formula; case; method; remark; result
interstitial C segregant at a Σ9 symmetric tilt grain boundary in BCC Mo (boundary plane (114), tilt axis [11̄0]); 0 K tensile test normal to the grain boundary with no lateral cell relaxation, one C atom for every 0.21 nm² of boundary, 36-site bicrystal model measuring 4.5 Å in its narrowest direction with a boundary every 14 Å; r²SCAN; not checked against measurements; theoretical tensile strength change compared with the solute-free boundary 40.0 %
a-Al₂O₃ with a surface OH coverage of 7.2 per nm²; "reaction O-[C3H9Si]* + GaCl3 → O-GaCl2* + [C3H9Si]Cl at a full inhibitor layer of (dimethylamino)trimethylsilane (bound by SiMe3(NMe2) + H* → SiC3H9* + C2H7N; 2.7 per nm²), 1.11 nm² supercell"; r2SCAN+rVV10; "one patch of a glass that a learned potential made; the slab has a lower form"; "Si–Cl distance of the forming or breaking bond in the activated complex 2.33 Å; Ga–O distance of the forming or breaking bond in the activated complex 1.80 Å; Si–O distance of the forming or breaking bond in the activated complex 2.31 Å; Ga–Cl distance of the forming or breaking bond in the activated complex 2.29 Å"